First-principles data

MgRuNiGa in F-43m, (110) surface, 4.2 Å film | r2SCAN+rVV10 | computed E_gap 0.00 eV
potassium tantalum tin oxide K2TaSnO6 in Fm-3m, neutral K vacancy, 30-atom cell, from the pure elements | PBEsol | formation enthalpy 4.86 eV
Pt-Pd-Al compound PtPd2Al in I4/mcm | PBEsol | formation energy -0.68 eV per atom
TiCrCN in P4mm, (1 1 0)-oriented surface, 10.4 Å film | SevenNet-l3i5 (machine-learned potential) | E_surf 0.94 J m-2
molybdenum bismuth oxide MoBiO4 in Pnc2, neutral Bi antisite on the Mo site, 24-atom cell | PBEsol | density of states within about 0.4 eV of the Fermi energy 0.253 states/eV per atom | total magnetization of the cell 0.000 Bohr magnetons | largest single-site spin moment (m_max) 0.000 Bohr magnetons
Ca-Mg-Pd compound CaMg11Pd in C2/m | AM05 (remark: doubtful: it includes the strain energy of another functional's geometry) | formation energy -0.12 eV per atom
Ga3Bi in P63/mmc, (10-10) surface, 17.1 Å film | PBEsol+D3(BJ) | work function 4.04 eV
Sc6Ga2N in Fm-3m, (111) surface, 15.0 Å film | SOGGA | work function 3.77 eV
indium gallium telluride In2GaTe3 in C2/m | r2SCAN | formation energy -0.33 eV per atom
TiSc4O4Se4 in C2/m, (1 0 0)-oriented surface, 13.1 Å film | HSE12s (remark: doubtful) | computed min. direct gap 0.207 eV
MoTlO4 in Cmmm | MACE-MPA-0 (machine-learned potential) | volume per atom 13.5 Å^3/atom
Ta4PtNi in P4/mcc, (101) surface, 5.9 Å film | WC | computed E_gap 0.00 eV
potassium scandium selenide KScSe2 in R-3m, (11-20)-oriented surface, 3.9 Å film | HISS | electron affinity χ 2.26 eV
Pb2HgS2I2 in C2/m, (010) surface, 8.9 Å film | r2SCAN | electron affinity χ 3.48 eV
TaWSSe3 in P-3m1, neutral Cu interstitial, 36-atom cell, from the pure elements | HSE06 (remark: doubtful: it includes the strain energy of another functional's geometry) | formation enthalpy 0.66 eV
zirconium lead arsenide Zr5Pb3As in P63/mcm, Sn-for-As substitution, 1 in 4 | PBEsol | density of states within about 0.4 eV of the Fermi energy 0.531 states/eV per atom
Fe2Si8As3P5 in P1 | PET-OMat-S (machine-learned potential) | formation energy -0.21 eV per atom
potassium iridium sulfide KIrS2 in R3m | PBEsol | volume per atom 19.7 Å^3/atom
SnSiO4 in Cmmm, Ge substituting for Si, 1 in 4 | PBEsol+D3 | computed max. energy gap near EF 1.644 eV | computed occupied-unoccupied gap 1.644 eV
Pb2CdSe3 in P-3m1, (10-10) surface, 7.3 Å film | vdW-DF-C09 | electron affinity χ 3.92 eV
In4S3Se3 in Cm, neutral In vacancy (site 3 of 4), 30-atom cell, from the pure elements | r2SCAN | formation enthalpy 4.36 eV
vanadium tungsten tantalum carbide VWTaC3 in P3m1, (11-20)-oriented surface, 7.6 Å film | SG4 | work function 4.18 eV
Au-In compound Au4In in C2/m, neutral interstitial Kr, 30-atom cell | HISS | density of states within about 0.4 eV of the Fermi energy 0.210 states/eV per atom
strontium technetium oxide SrTcO3 in C2/m, (1 1 0)-oriented surface, 10.4 Å film | r2SCAN+rVV10 | computed E_gap 0.76 eV
ZrHfCN in P4mm, neutral N vacancy (next to 2 Hf and 4 Zr), 48-atom cell | r2SCAN+rVV10 | density of states within about 0.4 eV of the Fermi energy 0.215 states/eV per atom
scandium aluminum oxide Sc3AlO6 in C2/m, Y-for-Sc substitution (5-fold site), 1 in 12 | PBEsol | computed max. energy gap near EF 3.372 eV | computed occupied-unoccupied gap 3.372 eV
stannite ZnCu2GeS4 in I-42m, Nb-for-Zn substitution, 1 in 5 | HSE06 | computed max. energy gap near EF 1.027 eV | computed occupied-unoccupied gap 0.000 eV; vs experiment: undoped ZnCu2GeS4 (stannite, I-42m): band gap = 2.25 eV (300 K, direct)
Cs2GeCl4Br2 in I4/mmm, (1 0 1)-oriented surface, 11.9 Å film | HSE06 | electron affinity χ 3.88 eV
lanthanum zirconium oxide La3ZrO in Pm-3m, neutral O vacancy, 40-atom cell | MGGAC | density of states within about 0.4 eV of the Fermi energy 1.085 states/eV per atom
Rh-In compound Rh2In9 in P21/c, Co-for-Rh substitution, 1 in 8 | SOGGA | density of states within about 0.4 eV of the Fermi energy 0.356 states/eV per atom
cesium bismuth nitride CsBiN in C2/m | PBEsol | density of states within about 0.2 eV of the Fermi energy 0.541 states/eV per atom
YScN2 in C2/m, neutral Sc interstitial, 32-atom cell, from the pure elements | r2SCAN (remark: doubtful) | formation enthalpy 5.39 eV